Computed values

| crystal | space group | case | theory | remark | result |
|---|---|---|---|---|---|
| baddeleyite-type HfO2 | - | tin-yttrium pair (Sn_{Hf}–Y_{Hf}), charge +1, spin 1, about C1 symmetry, nucleus: O with 3 Hf at 2.03 to 2.16 Å, 2.76 Å from the atom with the most spin | HSE06 | - | Fermi contact hyperfine coupling a_iso of ¹⁷O -4.34 MHz; anisotropic ¹⁷O hyperfine coupling constant b (A∥ = a + 2b) -4.88 MHz; ¹⁷O quadrupolar coupling constant CQ -1.27 MHz; ηQ 0.55; spin density integrated over the atom's Voronoi cell 0.055 electrons; s-orbital spin population in the atom's PAW sphere 0.002 electrons |
| alpha-Al2O3 | R-3c | N on O's site next to interstitial Cu, charge +3, spin 3/2, about C1 symmetry, nucleus: O with 4 Al at 1.85 to 1.98 Å, 2.58 Å from the atom with the most spin | HSE06 | - | Fermi contact hyperfine coupling a_iso of ¹⁷O -5.00 MHz; anisotropic ¹⁷O hyperfine coupling constant b (A∥ = a + 2b) -3.66 MHz; ¹⁷O quadrupolar coupling constant CQ 2.68 MHz; ηQ 0.37; spin density integrated over the atom's Voronoi cell 0.058 electrons; s-orbital spin population in the atom's PAW sphere 0.002 electrons |
| monoclinic ZrO2 | - | cobalt-on-zirconium substitution, charge -1, spin 2, about C1 symmetry, nucleus: O with 1 Co at 1.95 Å and 2 Zr at 2.08 to 2.14 Å, 1.95 Å from the atom with the most spin | r2SCAN on HSE06 geometries | in a test radical the isotropic part was over 25% off the all-electron value | Fermi contact hyperfine coupling a_iso of ¹⁷O -19.4 MHz; anisotropic ¹⁷O hyperfine coupling constant b (A∥ = a + 2b) 3.97 MHz |